Q: What does ωB97X-D3(BJ) give for the protolytic elimination of HF from Nb(OH)3F2 + H2O to form Nb(OH)4F in the gas phase?
A: The Nb-O bond length in the first product (bond formed by the reaction) is 1.90 Å, the Mayer bond order (MBO) of the newly formed Nb–O bond in the first product is 1.01, the charge on Nb in the first product from Hirshfeld population analysis is 1.04 e, the r_H–F (new bond in product 2) is 0.93 Å and the Mayer bond order of the second product's new hydrogen–fluorine bond is 0.97.